Calculated properties

[HSE06@PBE] Pt4SeS7, nanosheet, +1% in-plane biaxial strain (remark: doubtful): ionization potential = 6.88 eV